Computed values

1. Sc2VRu3 in Cmmm: DFT (r2SCAN) states at the Fermi level 0.31 per eV per atom
2. monoclinic Pd<sub>6</sub>RhTa<sub>2</sub> in C2/m, no. 12: DFT (r2SCAN) states at the Fermi level 0.50 per eV per atom